Simulation summary

* Ru2IrNiAl4 (space group Pmm2): DFT-PBEsol calculated E_g 0.00 eV
* TaAlSi (space group P3212, #153): DFT-HSE06 calculated E_g 0.00 eV
* Y6MnSn2 (space group P-62m), (10-10) surface, 14.0 Å film: PBEsol+DMFT calculated E_g 0.00 eV
* Ba3Zn2P4(010) (space group C2/m, #12), slab thickness = 8.6 Å: HSE03 calculated E_g 0.48 eV